First-principles data

formula & space group & system & theory & mean distance to the nearest neighbour [Å] & shortest distance from Rh to its first shell of neighbours [Å] & longest distance from Rh to its first shell of neighbours [Å] \\
\hline
TaCoRh & C2/m, no. 12 & -1.5% biaxial (001) strain at constant perpendicular cell length & DFT (r2SCAN) & 2.544 & 2.604 & 2.743 \\